DFT results

r2SCAN predicts that SnAuY(10-10) surface [P6₃mc, hexagonal] (AuSn termination above 2 Y) has a vacuum work function of 4.6 eV. HSE06 predicts that CoZnF₆(01-12) surface [R-3, rhombohedral] (F termination above 2 F, from the bulk band edges) has an IP of 11.3 eV. r2SCAN with HSE06 band edges gives F on O's site in BaAu2O4 [I41/a] (remark: further charges may be stable) an emission bandwidth at 300 K for hole capture by a center of charge 0 of 0.49 eV. r2SCAN predicts that MnHoSi(001) surface [Pnma, orthorhombic] (Ho termination above Si) has a vacuum work function of 2.9 eV. r2SCAN with HSE06 band edges gives V(Zn) in Zn₂Li₃SbO₆ [C2/m, monoclinic] (remark: further charges may be stable) an unpaired electron count at charge +2 of 0.00, an unpaired electron count at charge -1 of 1 and an unpaired electron count at charge -2 of 0.00. r2SCAN predicts that the (110) surface of orthorhombic CoSe2 [Pnnm] (ending in Se over 2 Co) has a vacuum work function of 5.0 eV. r2SCAN gives In₇Pt₂La(101) surface [I4/mmm, tetragonal] (half a plane of In termination above In and In) a change in distance of the outermost In atoms from the slab midplane on relaxation of 0.08 angstrom. HSE06 predicts that C on As's site next to a vacancy of As in cubic BAs [F-43m] (remark: C_As–v_As(0) can rearrange into a lower defect; shallow levels aren't counted) has a q_max (most positive stable charge) of 0 e. r2SCAN gives the (0001) surface of Y3Ir2PdSn3 [P-62m] (ending in Y3Pd over Ir2Sn3 and, on the other side, ending in Ir2Sn3 over Y3Pd) a surface energy γ̄ (mean of top and bottom surfaces) of 1.47 J/m2 and an average isotropic surface stress (positive = tensile) of 0.6 N/m. r2SCAN with HSE06 band edges gives C(O) in alpha-Al₂O₃ (growth conditions giving the lowest defect formation energy) (remark: further charges may be stable) a defect formation energy of the +3 charge state for E_F at the valence band edge of -3.14 eV, a defect formation energy of the +2 charge state for E_F at the valence band edge of -0.78 eV, a defect formation energy of the +1 charge state for E_F at the valence band edge of 1.91 eV, a defect formation energy of the 0 charge state for E_F at the valence band edge of 4.97 eV, a defect formation energy of the -1 charge state for E_F at the valence band edge of 8.57 eV and a defect formation energy of the -2 charge state for E_F at the valence band edge of 14.43 eV. r2SCAN predicts that lanarkite-type MoPb₂O₅(100) surface (O termination above Mo) has an occupied surface-state level above the bulk VBM of 0.13 eV and a direction-averaged surface stress (tensile positive) of 0.3 N/m. HSE06 gives the (11-20) surface of Ba7Pd(BO3)6 [R-3] (ending in half a plane of Ba2O2 over Ba, from the bulk band edges) a CBM depth below vacuum of 1.6 eV. r2SCAN predicts that MnP-type RhSi(101) surface (Si termination above Si and 2 Rh) has a surface energy σ of 2.0 J/m2. HSE06 predicts that Sr₂C₃(100) surface [Fdd2, orthorhombic] (SrC termination above C, from the bulk band edges) has a CBM depth below vacuum of 0.5 eV. r2SCAN+rVV10 predicts that As₂S₃O₁₂(010) surface [P2₁/c, monoclinic] (O (out of AsO₃) termination above SO (out of SO₄), O (out of SO₃), AsO₂ (out of AsO₃), half a plane of As₂O₂, O (out of AsO₃), SO, SO₂ (out of SO₃), 3 O (out of SO₄), SO₄, SO₃, SO, AsO₂ (out of AsO₃) and As₂O₂) has a direction-averaged surface stress (tensile positive) of -0.2 N/m. r2SCAN predicts that the (110) surface of Zr6AuBi [Pm-3] (ending in half a plane of AuBi over 2 Zr) has a direction-averaged surface stress (tensile positive) of 1.6 N/m.